Computed values

Q: What does GGA-PBEsol give for Sc<sub>6</sub>Sn<sub>2</sub>O (space group No. 225)?
A: The Poisson's ratio (Hill average) is 0.322, the longitudinal speed of sound in a polycrystal is 5.189 km/s, the transverse speed of sound in a polycrystal is 2.659 km/s and the elastic Debye temperature is 330.6 K.